Simulation summary

Compound & Space group & System & Theory & Remark & Activation barrier for the jump [eV] \\
\hline
Ru & P6₃/mmc, No. 194 & jump of one solute Ir atom into a neighboring Ru vacancy, jump distance 2.7 Å, fractional displacement (1, 1, 0) & r2SCAN & not checked against measurements & 2.57 \\